Formula & Space group & Case & Theory & Calculated smallest direct gap [eV] \\
\hline
MoS$_2$ & #160 & with the lattice vectors of MoSe$_2$ & PBE0 & 2.303 \\